orthorhombic LiMn2CuAs2 [Ibam] | r²SCAN | maximum local magnetic moment 3.95 Bohr magnetons | saturation magnetic polarisation Js 0.00 T | energy of the lowest non-ferromagnetic order relative to the ferromagnetic state -417 meV per magnetic atom
(H3O)ReO4 [P41] | r2SCAN+rVV10 | V/N 11.1 A^3/atom